crystal, symmetry, case, method, result
EuPd2As2, I4/mmm, 151Eu Mössbauer spectrum, DFT-r2SCAN, Eu IS vs. EuF₃ -10.3 mm/s; nuclear quadrupole coupling constant of europium -2.82 mm/s; V_zz(Eu) -2.25 ×10²¹ V/m²; (V_xx − V_yy)/V_zz at the Eu site 0.10
EuMgCd, #189, 151Eu Mössbauer effect, DFT-r2SCAN, Eu IS vs. EuF₃ -8.3 mm/s; nuclear quadrupole coupling constant of europium 3.74 mm/s; V_zz(Eu) 2.98 ×10²¹ V/m²; (V_xx − V_yy)/V_zz at the Eu site 0.59
EuCu₂Sn₂, #12, 151Eu Mössbauer effect, DFT-r2SCAN, Eu IS vs. EuF₃ -10.0 mm/s; nuclear quadrupole coupling constant of europium 7.21 mm/s; V_zz(Eu) 5.73 ×10²¹ V/m²; (V_xx − V_yy)/V_zz at the Eu site 0.87
Sr2Pb2EuCu3O8, P4/mmm, 151Eu Mössbauer spectrum, DFT-r2SCAN, Eu IS vs. EuF₃ 0.4 mm/s